Formula, Space group, Functional, low-frequency dielectric constant, lab value
SnNaBr₃, No. 159, r2SCAN+rVV10, 36.9, -
VRbCl₆, No. 148, r2SCAN+rVV10, 12.1, -
ScCdRbSe₃, No. 63, PBEsol, 21.4, -
SrS4O13, C2/c, r2SCAN+rVV10, 5.5, -
AgI, No. 194, r2SCAN+rVV10, 17.8, "AgI (sphalerite, F-43m): static permittivity 10"
Nb₂MgBi₄O₁₂, No. 42, r2SCAN, 33.7, -
Bi₂SeS₂, No. 166, r2SCAN+rVV10, 58.0, -
tetragonal AuCsCl₃ perovskite, -, r2SCAN+rVV10, 13.5, -